First-principles data

At the transition-state theory on rev-vdW-DF2//r2SCAN+rVV10 (no better than guessing on published processes) level, the initial uptake of isopropoxodimethylaluminium after the inhibitor bis(dimethylamino)dimethylsilane (100 Pa; a layer with a one-molecule gap in each cell wherever it stays) on clean (110) surface of tungsten in comparison with amorphous SiO₂ bearing 4.1 OH per square nanometer (precursor at 10 Pa) (remark: this method missed its lab check on sticking probabilities; first steps on ideal surfaces, not a film's selectivity; one patch of a glass that a learned potential made; the reference surface relaxed to a lower form; the slab has a lower form; this approach missed its lab check on selectivity; uptake on SiO2 may be too high; uptake on W(110) may be too high) shows a log10 of the relative uptake rate on W(110) versus SiO₂ at 150 °C of 0.5 and a log10 of the relative uptake rate on W(110) versus SiO₂ at 250 °C of 0.9.